Relaxed structures from a DFT study of the In vacancy at the In core of the 30° Shockley partial in InP (F-43m)

They can include metastable forms and reference structures, such as a clean host or a free molecule. Learned potentials proposed many of the starting structures, and made any amorphous part.

The defect in the dipole's cell (In287P288, charge -3), relaxed in r2SCAN:
575
Lattice="22.3452 -20.4671 0.9988 21.172 20.4671 -0.9253 0 0 16.707" pbc="T T T"
P 13.008 9.795 -0.398
In 15.429 10.655 -0.28
In 29.925 10.665 -0.342
P 15.45 13.22 -0.273
P 17.899 6.387 -0.22
P 25.156 6.374 -0.178
In 20.317 7.228 -0.18
In 27.565 7.229 -0.238
P 20.29 9.786 -0.203
P 27.526 9.786 -0.247
In 22.706 10.636 -0.196
P 22.71 13.193 -0.164
In 17.877 14.062 -0.185
In 25.122 14.054 -0.199
P 22.822 2.968 -0.089
In 17.961 3.828 -0.144
In 25.231 3.815 -0.109
P 17.942 16.62 -0.108
P 25.158 16.606 -0.117
In 20.368 17.479 -0.067
In 15.724 0.425 0.006
In 22.961 0.413 0.042
P 13.349 -0.43 0.076
In 27.994 -2.986 0.246
In 13.469 -2.977 0.251
P 30.526 -7.236 0.402
In 11.146 -6.404 0.438
P 11.104 -3.874 0.421
P 32.953 -3.739 0.374
In 32.94 -6.307 0.493
P 8.744 -7.261 0.62
In 6.391 -2.971 0.747
In 35.384 -2.909 0.821
P 6.512 -0.422 0.938
In 4.152 0.435 0.962
P 42.865 -0.427 1.087
In 40.452 0.426 1.09
P 35.572 -0.371 1.19
P 4.422 2.988 1.249
In 6.888 3.788 1.34
P 6.931 6.364 1.441
In 35.9 3.86 1.478
P 35.962 6.422 1.543
In 9.366 7.194 1.622
P 11.884 2.92 1.744
P 33.488 3.131 1.671
In 31.158 7.28 1.696
P 31.133 9.832 1.731
In 11.793 10.674 1.672
P 9.793 -0.56 1.779
P 14.246 6.381 1.772
P 28.771 6.383 1.845
P 16.653 9.795 1.818
In 26.32 10.633 1.848
In 14.284 3.814 1.855
In 28.853 3.817 1.895
P 21.532 6.375 1.916
In 16.665 7.232 1.854
In 23.946 7.221 1.908
P 23.909 9.779 1.891
In 19.074 10.643 1.879
P 19.09 13.203 1.905
P 26.308 13.185 1.881
In 21.509 14.057 1.928
P 31.218 -0.46 2.034
P 19.187 2.976 1.965
P 26.443 2.971 1.987
In 21.602 3.816 1.988
P 21.568 16.615 2.013
In 23.989 17.481 1.99
P 16.907 -0.419 2.143
P 24.182 -0.444 2.138
In 19.318 0.421 2.124
In 26.583 0.416 2.118
In 21.912 -16.629 2.239
In 12.063 0.369 2.159
P 19.499 -17.485 2.266
P 21.999 -14.068 2.332
In 24.418 -13.22 2.348
P 19.582 -7.239 2.349
In 21.993 -6.395 2.34
P 21.929 -3.839 2.265
In 17.065 -2.972 2.278
In 24.343 -2.997 2.281
In 33.473 0.657 2.283
In 17.187 -13.199 2.383
P 24.443 -10.658 2.376
P 17.199 -10.642 2.414
In 19.605 -9.796 2.37
In 26.868 -9.82 2.427
P 26.856 -7.26 2.393
In 14.732 -6.373 2.422
P 14.666 -3.819 2.361
P 29.231 -3.846 2.37
In 31.653 -2.946 2.407
In 12.361 -9.768 2.538
In 29.277 -6.4 2.469
In 9.914 -2.944 2.523
P 31.728 -10.692 2.571
P 12.326 -7.212 2.552
P 34.157 -7.218 2.607
In 7.54 -6.422 2.724
In 36.589 -6.388 2.814
P 7.55 -3.886 2.806
P 36.644 -3.829 2.889
In 39.091 -3.003 2.996
In 7.872 0.398 3.047
P 2.981 -0.424 3.072
In 0.578 0.43 3.119
P 39.339 -0.455 3.206
In 36.949 0.381 3.256
P 8.107 2.946 3.46
P 37.086 2.959 3.541
In 34.772 7.279 3.637
P 10.583 6.313 3.743
In 10.569 3.721 3.76
In 32.387 3.982 3.804
P 32.348 6.514 3.8
In 12.998 7.21 3.84
P 13.005 9.787 3.78
In 29.933 10.656 3.837
In 27.57 7.232 3.934
P 27.529 9.789 3.929
In 15.43 10.639 3.899
P 15.455 13.202 3.913
P 15.529 2.969 3.977
P 30.042 2.967 3.996
In 17.95 3.818 4.037
P 17.89 6.379 3.957
P 25.161 6.376 3.998
In 20.309 7.225 3.996
P 20.286 9.785 3.971
In 22.702 10.638 3.98
P 22.71 13.197 4.012
In 17.881 14.047 4
In 25.124 14.056 3.981
P 22.829 2.969 4.085
In 25.236 3.818 4.066
P 17.944 16.605 4.088
P 25.17 16.614 4.068
In 20.369 17.469 4.114
P 27.748 -0.454 4.245
P 20.58 -0.433 4.203
In 15.653 0.416 4.224
In 22.981 0.415 4.214
In 30.14 0.389 4.179
P 23.125 -17.477 4.321
In 25.556 -16.628 4.336
In 20.711 -2.987 4.341
P 13.231 -0.428 4.344
In 18.304 -16.633 4.369
P 25.63 -14.064 4.439
In 20.794 -13.214 4.425
P 23.211 -7.247 4.436
In 18.369 -6.388 4.434
P 25.57 -3.852 4.388
P 18.307 -3.834 4.355
In 27.99 -2.999 4.432
P 18.386 -14.068 4.457
In 28.062 -13.227 4.514
P 20.814 -10.652 4.456
P 28.092 -10.659 4.53
In 15.994 -9.791 4.506
In 23.229 -9.806 4.46
P 15.966 -7.239 4.488
In 25.632 -6.409 4.47
In 13.455 -2.975 4.458
P 13.592 -10.639 4.589
In 30.52 -9.804 4.639
P 30.532 -7.229 4.578
P 32.982 -3.732 4.561
In 11.114 -6.347 4.654
In 32.951 -6.314 4.669
P 11.047 -3.777 4.678
P 8.735 -7.262 4.804
In 6.42 -3.005 4.93
In 35.452 -2.971 4.994
P 6.643 -0.445 5.134
In 33.589 0.655 5.096
In 4.232 0.427 5.167
P 42.893 -0.438 5.272
In 40.503 0.431 5.322
P 35.841 -0.467 5.414
P 4.426 2.987 5.43
In 6.871 3.823 5.522
In 35.953 3.898 5.647
P 6.925 6.387 5.62
P 35.98 6.445 5.714
In 9.363 7.2 5.802
In 11.793 10.671 5.849
P 11.833 2.881 5.936
P 33.571 3.098 5.874
In 31.153 7.286 5.914
P 31.134 9.83 5.92
In 14.264 3.784 6.038
P 14.228 6.355 5.953
P 28.768 6.384 6.024
In 16.653 7.215 6.032
P 16.646 9.779 5.999
In 26.317 10.627 6.025
P 19.2 2.978 6.136
In 28.84 3.824 6.068
P 21.533 6.379 6.09
In 23.946 7.223 6.083
P 23.905 9.78 6.067
In 19.068 10.629 6.058
P 19.089 13.189 6.088
P 26.3 13.179 6.064
In 21.506 14.049 6.108
P 26.44 2.967 6.166
In 21.612 3.822 6.162
P 21.562 16.607 6.193
In 23.979 17.478 6.172
P 16.988 -0.435 6.266
P 24.186 -0.442 6.326
P 31.502 -0.369 6.269
In 19.378 0.425 6.275
In 26.585 0.414 6.33
P 19.511 -17.477 6.449
In 21.925 -16.621 6.419
P 21.934 -3.835 6.441
In 17.101 -2.988 6.44
P 22.002 -14.059 6.509
In 24.421 -13.209 6.526
In 19.612 -9.791 6.546
P 19.586 -7.235 6.524
In 21.997 -6.391 6.517
P 14.714 -3.861 6.505
P 29.264 -3.818 6.546
In 24.35 -2.996 6.462
In 12.096 0.38 6.537
In 17.21 -13.189 6.557
P 17.205 -10.634 6.589
P 24.448 -10.647 6.554
In 26.874 -9.807 6.611
P 26.869 -7.243 6.573
In 14.758 -6.412 6.584
In 29.294 -6.382 6.647
In 31.686 -2.904 6.59
P 31.726 -10.688 6.75
In 12.381 -9.831 6.687
P 12.364 -7.288 6.673
P 34.157 -7.22 6.787
In 7.535 -6.446 6.916
In 9.93 -3.102 6.907
In 36.596 -6.411 7.005
P 7.525 -3.904 7.022
P 36.651 -3.854 7.091
In 39.088 -2.997 7.186
P 2.979 -0.427 7.232
In 0.59 0.435 7.29
In 7.653 0.423 7.343
P 39.332 -0.444 7.417
In 36.96 0.466 7.501
P 8.083 2.953 7.629
P 37.107 3.014 7.731
P 9.934 -0.637 7.765
In 34.779 7.262 7.827
P 10.573 6.311 7.92
In 10.561 3.721 7.967
In 32.391 3.893 7.981
P 32.368 6.443 7.981
In 12.992 7.208 8.021
P 13.001 9.785 7.958
In 29.92 10.637 8.025
P 15.56 2.973 8.146
P 17.897 6.389 8.134
In 27.561 7.22 8.118
P 27.519 9.775 8.106
In 15.428 10.632 8.082
P 15.455 13.193 8.105
P 30.026 2.994 8.181
In 17.971 3.834 8.207
In 25.237 3.818 8.249
P 25.153 6.374 8.175
In 20.316 7.23 8.172
P 20.285 9.787 8.151
In 22.701 10.634 8.158
P 22.7 13.19 8.194
In 17.879 14.043 8.179
In 25.112 14.045 8.165
In 30.241 0.45 8.339
P 22.83 2.97 8.262
P 17.945 16.6 8.268
P 25.134 16.597 8.252
In 20.367 17.47 8.295
P 20.586 -0.428 8.388
P 27.843 -0.436 8.417
In 15.862 0.433 8.368
In 22.99 0.416 8.405
P 23.127 -17.473 8.504
In 25.557 -16.623 8.521
P 18.317 -3.835 8.536
In 20.719 -2.982 8.52
P 13.529 -0.492 8.458
In 18.34 -16.614 8.562
P 18.394 -14.052 8.641
P 25.63 -14.06 8.616
In 20.803 -13.203 8.606
P 20.819 -10.641 8.635
In 23.235 -9.795 8.64
P 23.219 -7.235 8.613
In 18.372 -6.391 8.613
In 25.641 -6.395 8.65
P 25.59 -3.835 8.566
In 13.549 -3.048 8.621
In 28.017 -2.988 8.616
In 28.063 -13.231 8.709
P 28.091 -10.661 8.713
In 15.993 -9.802 8.687
P 15.97 -7.249 8.671
P 32.965 -3.744 8.745
P 13.59 -10.656 8.773
In 30.517 -9.804 8.821
P 30.527 -7.228 8.759
In 11.183 -6.572 8.813
P 11.229 -4.062 8.83
In 32.948 -6.327 8.853
P 8.742 -7.289 8.985
In 6.361 -2.993 9.13
In 35.421 -2.989 9.175
P 6.428 -0.445 9.376
P 42.91 -0.438 9.445
In 4.084 0.446 9.388
In 40.528 0.438 9.508
P 35.752 -0.451 9.562
P 4.407 2.993 9.62
In 6.875 3.785 9.73
P 6.925 6.359 9.809
In 35.99 3.887 9.875
P 35.976 6.439 9.91
P 9.993 -0.658 10.018
In 9.36 7.193 9.987
In 11.789 10.674 10.028
P 11.898 2.905 10.09
P 33.565 3.153 10.115
P 14.246 6.377 10.126
In 31.161 7.256 10.088
P 31.139 9.805 10.093
In 33.609 0.659 10.169
In 14.304 3.813 10.208
P 28.767 6.381 10.202
In 16.667 7.229 10.213
P 16.65 9.789 10.183
P 23.91 9.785 10.243
In 19.071 10.636 10.239
In 26.321 10.635 10.202
P 26.316 13.188 10.236
P 19.203 2.982 10.313
P 26.444 2.966 10.342
In 21.612 3.828 10.337
In 28.844 3.823 10.291
P 21.535 6.384 10.267
In 23.947 7.229 10.262
P 19.083 13.194 10.272
In 21.5 14.047 10.291
P 21.545 16.602 10.379
In 23.958 17.472 10.36
P 17.013 -0.432 10.488
P 24.229 -0.431 10.5
P 31.394 -0.418 10.525
In 12.27 0.38 10.483
In 19.394 0.431 10.474
In 26.648 0.415 10.514
P 19.517 -17.471 10.645
In 21.927 -16.616 10.606
P 21.941 -3.829 10.62
In 17.122 -2.986 10.628
In 24.358 -2.986 10.641
P 22.003 -14.054 10.69
In 17.205 -13.189 10.747
In 24.422 -13.207 10.707
P 24.448 -10.645 10.733
In 19.611 -9.788 10.727
P 19.588 -7.231 10.706
In 22 -6.385 10.696
P 14.743 -3.87 10.715
P 29.261 -3.817 10.737
P 17.204 -10.634 10.773
In 26.873 -9.806 10.794
P 26.866 -7.242 10.753
In 14.768 -6.42 10.773
In 29.29 -6.38 10.833
In 9.996 -3.12 10.849
In 31.706 -2.967 10.824
P 31.724 -10.693 10.927
In 12.389 -9.861 10.893
P 12.389 -7.327 10.904
P 34.15 -7.219 10.974
In 7.55 -6.417 11.088
In 36.583 -6.389 11.183
P 7.571 -3.874 11.169
P 36.628 -3.836 11.279
In 39.072 -3.004 11.357
P 2.895 -0.437 11.449
In 7.884 0.325 11.415
In 0.525 0.438 11.505
P 39.321 -0.452 11.565
In 36.939 0.399 11.78
P 8.159 2.885 11.795
P 37.101 2.987 11.953
In 34.77 7.266 12.027
In 10.611 3.705 12.138
P 10.589 6.301 12.09
P 13.004 9.789 12.134
P 32.363 6.448 12.163
In 12.999 7.213 12.196
In 29.931 10.654 12.19
P 15.557 2.977 12.325
In 32.417 3.901 12.339
P 17.9 6.386 12.312
P 25.157 6.379 12.349
In 27.565 7.234 12.295
P 20.29 9.786 12.328
P 27.527 9.789 12.281
In 15.426 10.647 12.261
In 22.706 10.637 12.336
P 15.446 13.21 12.281
In 25.123 14.053 12.336
P 22.826 2.972 12.435
P 30.035 2.977 12.369
In 17.969 3.828 12.386
In 25.232 3.822 12.421
In 20.318 7.229 12.351
P 22.711 13.193 12.368
In 17.87 14.056 12.361
P 25.167 16.604 12.414
In 15.763 0.426 12.54
P 17.921 16.612 12.455
In 20.345 17.468 12.477
P 13.393 -0.451 12.615
P 20.591 -0.43 12.574
P 27.879 -0.419 12.613
In 22.989 0.418 12.565
P 23.118 -17.472 12.692
In 25.55 -16.62 12.713
P 18.321 -3.834 12.728
P 25.586 -3.832 12.745
In 20.722 -2.983 12.702
In 30.324 0.435 12.744
In 18.31 -16.617 12.752
P 18.391 -14.054 12.825
P 25.627 -14.058 12.798
In 20.797 -13.202 12.786
P 20.816 -10.64 12.815
In 23.231 -9.794 12.818
P 23.216 -7.234 12.793
In 18.374 -6.388 12.797
In 25.639 -6.391 12.83
In 13.504 -3.005 12.776
In 28.011 -2.971 12.809
In 28.065 -13.242 12.892
P 28.092 -10.67 12.89
In 15.995 -9.797 12.875
P 15.974 -7.245 12.864
P 30.528 -7.232 12.937
P 13.597 -10.657 12.974
In 30.516 -9.804 12.997
In 11.163 -6.445 12.971
In 32.94 -6.297 13.037
P 11.143 -3.912 12.962
P 32.98 -3.733 12.959
P 8.751 -7.269 13.154
In 6.4 -2.958 13.287
In 35.427 -2.79 13.332
P 6.544 -0.422 13.483
In 4.176 0.421 13.506
P 42.836 -0.438 13.649
P 35.312 -0.263 13.571
In 40.439 0.417 13.713
P 4.431 2.978 13.784
In 6.912 3.733 13.889
In 35.795 3.879 14.033
P 6.94 6.325 13.972
P 35.964 6.436 14.094
P 9.803 -0.584 14.176
P 33.563 2.75 14.225
In 9.365 7.186 14.153
In 11.791 10.676 14.203
P 11.893 2.905 14.279
P 14.247 6.377 14.302
In 31.163 7.284 14.262
P 31.135 9.83 14.267
In 14.291 3.808 14.388
In 28.827 3.831 14.445
P 21.536 6.379 14.445
P 28.768 6.393 14.374
In 16.666 7.23 14.387
In 23.95 7.225 14.439
P 16.653 9.791 14.354
P 23.913 9.782 14.421
In 19.074 10.638 14.413
In 26.323 10.636 14.379
P 19.091 13.195 14.44
P 26.316 13.187 14.411
P 19.199 2.98 14.493
P 26.426 2.965 14.512
In 21.611 3.822 14.515
In 21.508 14.051 14.461
P 21.562 16.606 14.543
In 23.979 17.476 14.516
P 16.969 -0.425 14.65
In 19.362 0.427 14.643
In 26.576 0.406 14.647
P 24.173 -0.443 14.671
P 31.758 -0.252 14.723
In 12.066 0.345 14.675
P 19.503 -17.488 14.822
In 21.91 -16.621 14.786
P 21.93 -3.836 14.805
In 17.091 -2.978 14.802
In 24.345 -2.994 14.817
P 21.997 -14.059 14.868
In 17.188 -13.195 14.925
In 24.415 -13.208 14.884
P 24.445 -10.647 14.908
In 19.604 -9.791 14.908
P 19.581 -7.234 14.891
P 26.868 -7.245 14.927
In 14.75 -6.389 14.947
In 21.992 -6.391 14.876
P 14.702 -3.837 14.881
P 29.27 -3.815 14.907
In 31.66 -2.771 14.948
P 17.199 -10.636 14.958
In 26.871 -9.807 14.964
In 29.291 -6.371 15.003
In 9.936 -2.947 15.046
P 31.727 -10.699 15.099
In 12.377 -9.812 15.065
P 12.36 -7.268 15.061
P 34.151 -7.219 15.142
In 7.547 -6.407 15.257
In 36.57 -6.347 15.347
P 7.559 -3.873 15.343
P 36.603 -3.787 15.426
In 39.042 -2.958 15.536
P 2.94 -0.431 15.578
In 0.562 0.433 15.648
P 39.12 -0.399 15.742
In 7.979 0.315 15.669
In 36.634 0.45 15.676
P 8.147 2.9 16.002
P 37.049 2.986 16.068
In 32.416 3.844 16.185
In 34.746 7.28 16.187
In 10.592 3.724 16.305
P 10.59 6.317 16.268
P 32.354 6.422 16.32
In 13.002 7.219 16.369
In 30.17 0.392 16.549
P 15.55 2.979 16.504
P 30.022 2.974 16.515
P 27.763 -0.444 16.747
P 20.553 -0.43 16.757
P 23.129 -17.476 16.856
In 18.271 -16.636 16.906
In 25.561 -16.624 16.867
P 18.293 -3.826 16.906
P 25.573 -3.849 16.919
In 20.699 -2.984 16.88
P 18.38 -14.07 16.996
P 25.632 -14.062 16.966
In 20.786 -13.215 16.961
In 28.071 -13.246 17.042
P 20.813 -10.653 16.989
In 15.98 -9.785 17.049
In 23.227 -9.806 16.993
P 15.952 -7.229 17.041
P 23.212 -7.247 16.968
In 18.357 -6.383 16.975
In 25.631 -6.404 17
P 28.094 -10.674 17.057
P 13.575 -10.628 17.154
In 30.518 -9.809 17.167
